DFT results

ordered In0.5Ga0.5BN2 in I-42m, #121, uniaxial [001] strain of -0.8% | r2SCAN | mean transverse strain 0.257 %
Ga3NP2 in Imm2, +0.8% biaxial strain in the (001) plane | MS-PBEl | energy relative to the unstrained cell 1.118 meV/atom | mean in-plane stress, positive in tension 1.035 GPa
MgCaGe in Pnma, #62 | r2SCAN | theoretical smallest direct gap 0.271 eV
AlRh2Ta in P4/mmm, #123 | vdW-DF3-opt1 (remark: without LO-TO splitting) | top optical phonon 334 cm⁻¹